Cu1 H2 O5 Se1 (space group P-1) was studied in HSE06, where its calculated ε(lowest unoccupied) − ε(highest occupied) equals 3.918 eV and its max. atomic spin moment m_s equals 0.801 μB.

A Zn_Ga center (site 1 of 6) in Ga6 In1 P7 (space group R3m) (1 out of 18) was studied in HSE06, where its calculated ε(lowest unoccupied) − ε(highest occupied) equals 0.000 eV.

As6 In7 N1 (space group R3m) was studied in HSE06, where its calculated ε(lowest unoccupied) − ε(highest occupied) equals 0.028 eV.

A neutral Hf vacancy in HfTiO4 (space group Pnc2) (24-atom cell) was studied in PBEsol, where its calculated ε(lowest unoccupied) − ε(highest occupied) equals 0.075 eV.